r2SCAN meta-GGA predicts that the (001) face of SrBiAs (Cmcm) (8.7 Å thick film) (remark: doubtful: the cells may differ in a second way, such as a distortion that only some of them made, so their differences needn't come from the stated change) has a surface energy of 0.31 J/m2.
HSE06 hybrid DFT predicts that Re substituting for W in TiW3 (R-3m) (1 in 24) has a substitution energy of -0.79 eV.
DFT (PBEsol) gives a 2D sheet of NbWSnS6 a work function of 5.81 eV.
DFT (PBEsol) predicts that MnGaGe (I4/mmm) has a bulk modulus of 132 GPa.
HSE12s predicts that the (100) surface of Rb2CrCl4 (I4/mmm) (7.4 Å film) has an ionization energy of 5.37 eV.
DFT (PBEsol) predicts that Zr2PtPdGa2 (P-6m2) has a density of states within about 0.2 eV of the Fermi level of 0.542 states/eV per atom.
rVV10 predicts that the point defect Bi_W in tungsten digermanide (I4/mmm) (1 in every 9 substituted) has a density of states within about 0.4 eV of the Fermi level of 0.308 states/eV per atom.
r2SCAN meta-GGA predicts that a (100) film of SrPd2P4 (about 10 Å thick (on the ordered crystal's own axes)) has a calculated band gap of 0.00 eV.
r²SCAN+D3(BJ) gives the (110) face of LiScPdSn (F-43m) (4.6 Å thick film) an ionization energy of 2.91 eV.
HSE06 hybrid DFT gives BeAg2SnTe4 (I-42m) (remark: doubtful: it includes the strain energy of another functional's geometry) an energy of formation of -0.26 eV/atom.
HSE06 hybrid DFT predicts that the point defect S_C (next to 4 Si) in GeSi5C2 (P3m1) (1 in every 8 substituted) (remark: doubtful: the cell, or its vacuum, may be too small for this result) has a density of states within about 0.4 eV of the Fermi level of 0.071 states/eV per atom.
optB88-vdW gives the (100) face of Mg2LaPd2 (I4/mmm) (10.3 Å thick film) (remark: doubtful) a density of states within about 0.2 eV of the Fermi level of 0.469 states/eV per atom.
r2SCAN meta-GGA gives Cd substituting for Ag in Sr4PtAg (P4/mmm) (1 in 4) a substitution energy of 0.17 eV.
r2SCAN meta-GGA gives the point defect Mo_Hf (site 3 of 4) in Hf7C2N5 (I4/mmm) (Mo doping level: 7.14%) a density of states within about 0.4 eV of the Fermi level of 0.274 states/eV per atom.
DFT (PBEsol) gives the point defect In_Zn in SrZn2P2 (P-3m1) (1 in every 12 substituted) a substitution energy of 1.10 eV.
r2SCAN meta-GGA gives MgSc2Pd4Sn (R-3m) a lattice constant a of 4.583 Å, a lattice constant c of 22.62 Å, a density of 7.975 g/cm³, a mean distance to the nearest neighbour of 2.782 Å and a shortest distance between two atoms of 2.769 Å.
r²SCAN+D3(BJ) predicts that Bi2Sb4Se3Te6 (Cm) has a lattice constant a of 20.52 Å, a lattice constant b of 4.230 Å, a lattice constant c of 14.12 Å, a density of 6.683 g/cm³, a mean distance to the nearest neighbour of 2.992 Å and a β of the conventional cell of 129.3 °.
HSE06+D3(BJ) gives Ca4BiSb3Se8F4 (I4mm) (remark: doubtful: it includes the strain energy of another functional's geometry) an energy of mixing from CaBiSe2F and CaSbSe2F in the P4/nmm structure of 3.587 meV/atom.
HSE06 hybrid DFT gives the point defect V_Ag^{0} (site 2 of 2) in Ag2SnSb (P21/m) (relative to the pure elements, supercell of 32 atoms) (remark: doubtful: it includes the strain energy of another functional's geometry) a defect formation energy of 0.28 eV.
BEEF-vdW predicts that TaNbMoWSe8 (Pm) (remark: doubtful: the cells may differ in a second way, such as a distortion that only some of them made, so their differences needn't come from the stated change) has a density of states within about 0.4 eV of the Fermi level of 0.386 states/eV per atom.
HSE06 hybrid DFT gives Cu10Sn3 (P63/m) an energy of formation of -0.05 eV/atom.
BEEF-vdW gives the point defect Ge_Al in TiMo6Al (Pm-3) (1 in every 4 substituted) a density of states within about 0.4 eV of the Fermi level of 0.720 states/eV per atom.
HSE06 hybrid DFT gives Mg4SnSiO8 (P3m1) a calculated widest gap near the Fermi level of 4.808 eV and a calculated gap between filled and empty levels of 4.808 eV.
r2SCAN meta-GGA predicts that Sc3Te2S2 (P-1) has a density of states within about 0.4 eV of the Fermi level of 0.328 states/eV per atom.
r2SCAN meta-GGA predicts that the (10-10) face of Cu4Al (P-3m1) (9.1 Å thick film) has a surface energy of 1.24 J/m2.
MACE-MPA-0 (machine-learned potential) gives Sc8AsP3Sb4 (I4/mmm) an energy of formation of -1.08 eV/atom.
r2SCAN meta-GGA gives the point defect Au_Pt (site 3 of 4) in HfPt9Zn2 (P4/mmm) (1 in every 18 substituted) a lattice constant a of 3.960 Å, a lattice constant c of 11.70 Å, a mean distance from the doped site to its 12 nearest neighbours of 2.790 Å and a change in volume per atom of 0.618 %.
r2SCAN meta-GGA gives the point defect V_Sn^{0} in ZnSn2 (Fm-3m) (simulation box of 24 atoms) a mean outward shift of the defect site's first shell of neighbours of -0.060 Å and a largest shift of a host atom of 0.104 Å.
HSE06 hybrid DFT predicts that the (100) face of V4W5 (I4/mmm) (9.2 Å thick film) has a work function of 3.39 eV.
DFT (PBEsol) gives the (11-20) face of Ge3Si2C (P3m1) (5.6 Å thick film) a mean distance to the nearest neighbour of 2.150 Å, a distance between the film's outermost nuclei of 4.697 Å and a shortest distance between two atoms of 1.519 Å.
BEEF-vdW gives the point defect Al_Ga (site 5 of 8) in Ga8P2As5Sb (Pm) (1 in every 16 substituted) a calculated gap between filled and empty levels of 0.121 eV.
r2SCAN meta-GGA predicts that the point defect V_Sb^{0} in Ag2MnSbSe4 (Pmn21) (relative to the pure elements, supercell of 32 atoms) has a defect formation energy of 2.28 eV.